Compound; Symmetry; Case; Method; Result
Cd2ZnWO6; P21/c; (010) surface, 5.5 Å film; DFT-HSE06; "average distance from each atom to its closest neighbor 1.893 angstrom; extent of the slab's atomic coordinates along the surface normal 5.914 angstrom; minimum nearest-neighbour distance 1.729 angstrom"
cubic AsAuBi; P2₁3, cubic; (001) surface plane, 6.6 Å thick layer; PBEsol+D3(BJ); conduction band minimum below the vacuum level 4.3 eV
Sc2HfGe2; P4/mbm; -; PET-OMAD-S (machine-learned potential); "G_Hill 61.28 GPa; Hill Young's modulus EH 151.2 GPa; stiffness matrix element C11 201.2 GPa; stiffness matrix element C12 44.65 GPa; stiffness matrix element C13 62.76 GPa; stiffness matrix element C33 122.9 GPa"
CaZnO2; P3121; -; DFT-PBEsol; lowest optical phonon frequency at Γ (imaginary shown as negative) 31.24 cm⁻¹